Computed values

Cd4Cu3 in #139 was studied in DFT-r2SCAN, where its lowest optical-branch frequency at the BZ center (negative for an imaginary mode) equals 42.26 cm^-1.
Within DFT-PBEsol, Ag6ZnGa in #123 is found to have a lowest optical-branch frequency at the BZ center (negative for an imaginary mode) of 75.39 cm^-1.
ordered Ta0.25Nb0.75W0.5Mo1.5 in #71 was studied in SevenNet-0 (machine-learned potential), where its lowest optical-branch frequency at the BZ center (negative for an imaginary mode) equals 61.15 cm^-1.
ordered Si0.5Ge0.375Sn0.125 in #25 (+3% (010) biaxial strain) was studied in DFT-PBEsol, where its lowest optical-branch frequency at the BZ center (negative for an imaginary mode) equals 70.54 cm^-1.
nickeline (NiAs) in P63/mmc (+1.5% biaxial strain in the (0001) plane) was studied in DFT-r2SCAN, where its lowest optical-branch frequency at the BZ center (negative for an imaginary mode) equals 95.27 cm^-1.
Within DFT (LDA), Fe2MnPdNi4 in #123 is found to have a lowest optical-branch frequency at the BZ center (negative for an imaginary mode) of 142.7 cm^-1.
TaWRuNi5 in #38 was studied in MACE-MPA-0 (machine-learned potential), where its lowest optical-branch frequency at the BZ center (negative for an imaginary mode) equals 75.81 cm^-1.
La3CuTiS7 in #173 was studied in SevenNet-0 (machine-learned potential), where its lowest optical-branch frequency at the BZ center (negative for an imaginary mode) equals 45.35 cm^-1.
Within PET-OMat-S (machine-learned potential), Ni2CuSn2 in #156 is found to have a lowest optical-branch frequency at the BZ center (negative for an imaginary mode) of 97.15 cm^-1.
Within DFT-HSE06, MgPtPd2 in P4/mmm is found to have a lowest optical-branch frequency at the BZ center (negative for an imaginary mode) of 120.7 cm^-1.
Within MACE-MPA-0 (machine-learned potential), ordered Mg0.4Hg0.4Zn0.2Te in #119 is found to have a lowest optical-branch frequency at the BZ center (negative for an imaginary mode) of 23.98 cm^-1.
Ba3Ag2P4 in #12 was studied in DFT-PBEsol, where its lowest optical-branch frequency at the BZ center (negative for an imaginary mode) equals 63.77 cm^-1.
Nb2VReS8 in #44 was studied in rVV10, where its lowest optical-branch frequency at the BZ center (negative for an imaginary mode) equals 23.96 cm^-1.
WSnPt2S8 in #12 was studied in GFN1-xTB (tight binding), where its lowest optical-branch frequency at the BZ center (negative for an imaginary mode) equals -84.21 cm^-1.
MoCo5Si4 in #123 was studied in MACE-MPA-0 (machine-learned potential), where its lowest optical-branch frequency at the BZ center (negative for an imaginary mode) equals 81.03 cm^-1.
TiNiAl3 in P3m1 was studied in EAM (force field), where its lowest optical-branch frequency at the BZ center (negative for an imaginary mode) equals 100.5 cm^-1.